Calculated properties

According to a dielectric-dependent hybrid + spin-orbit coupling, the β-(In$_x$Ga$_{1-x}$)$_2$O$_3$ (x = 0.125)/β-Ga$_2$O$_3$ interface, strained to β-In$_{0.25}$Ga$_{1.75}$O$_3$ ($\bar{2}$01) has a conduction-band edge of β-Ga$_2$O$_3$ above that of β-In$_{0.25}$Ga$_{1.75}$O$_3$ of -0.011 eV, a theoretical energy gap of β-In$_{0.25}$Ga$_{1.75}$O$_3$ of 4.757 eV and a theoretical energy gap of β-Ga$_2$O$_3$ of 4.803 eV.
According to dielectric-dependent PBE0, the GaN–a-B$_2$Sr$_2$O$_5$ interface (remark: a learned potential made the glass) has a theoretical band-gap energy of the gate insulator of 6.731 eV.
At the r²SCAN+rVV10 level, tetragonal HgCdTe$_2$(001) [zincblende (100)] on cubic ZnSe$_2$(100) shows a work of separation W$_{sep}$ of 0.41 J/m2, a shortest nearest-neighbour distance across the interface of 3.37 Å and a potential step due to the interface dipole of -0.20 eV.
At the r²SCAN+rVV10 with HSE06 band edges level, rhombohedral KLaO$_2$(10$\bar{1}$4) contacted by rhombohedral MoB$_2$(10$\bar{1}$4) (remark: this method failed a lab check: a barrier's change between two metals on one substrate) shows a barrier height Φ$_{Bn}$ of 1.93 eV and a barrier height Φ$_{Bp}$ of 3.20 eV.
At the HSE06 + spin-orbit coupling level, the GaAs/Al$_{0.4375}$Ga$_{0.5625}$As$_{0.8125}$Sb$_{0.1875}$ interface, strained to GaAs (001) shows a conduction-band edge of Al$_{0.4375}$Ga$_{0.5625}$As$_{0.8125}$Sb$_{0.1875}$ above that of GaAs of 0.305 eV, a valence-band edge of GaAs above that of Al$_{0.4375}$Ga$_{0.5625}$As$_{0.8125}$Sb$_{0.1875}$ of -0.064 eV, a theoretical energy gap of GaAs of 1.304 eV and a theoretical energy gap of Al$_{0.4375}$Ga$_{0.5625}$As$_{0.8125}$Sb$_{0.1875}$ of 1.546 eV.
At the r²SCAN+rVV10 with HSE06 band edges level, hexagonal Zr$_2$N$_2$S(0001)/tetragonal AgAlS$_2$(110) shows a valence-band edge of Zr$_2$N$_2$S above that of AgAlS$_2$ of 0.24 eV and a conduction-band edge of Zr$_2$N$_2$S above that of AgAlS$_2$ of -1.52 eV.
According to r²SCAN with HSE06 band edges, the Nb$_3$Au/4H-SiC(000$\bar{1}$) metal-semiconductor junction (remark: this method failed its lab check) has a barrier height Φ$_{Bn}$ of 1.27 eV and a barrier height Φ$_{Bp}$ of 1.87 eV.
At the r²SCAN+rVV10 level, orthorhombic Co$_2$Si(101) on tetragonal Pb$_2$ZrTiO$_6$(100) [perovskite (110)] (remark: this method failed a lab check: work of separation) shows a work of separation W$_{sep}$ of 1.87 J/m2.
According to r²SCAN+rVV10, cubic BN(110) on orthorhombic Bi$_2$S$_3$(100) has a work of separation W$_{sep}$ of 0.44 J/m2, a shortest nearest-neighbour distance across the interface of 2.07 Å and a potential step due to the interface dipole of 0.82 eV.
According to r²SCAN+rVV10, a Pt(001) coating on MoN-terminated MoN(11$\bar{2}$0) has an interfacial separation of 1.95 Å.
At the r²SCAN+rVV10 with HSE06 band edges level, orthorhombic RbO(011)/rhombohedral NaHoS$_2$(0001) (remark: 4f levels left out) shows a valence-band edge of RbO above that of NaHoS$_2$ of 0.97 eV and a conduction-band edge of RbO above that of NaHoS$_2$ of 1.36 eV.
At the r²SCAN+rVV10 with HSE06 band edges level, rhombohedral BiAlO$_3$(11$\bar{2}$0) contacted by cubic AuZn(110) (remark: this method failed a lab check: a barrier's change between two metals on one substrate) shows a barrier height Φ$_{Bp}$ of 2.74 eV.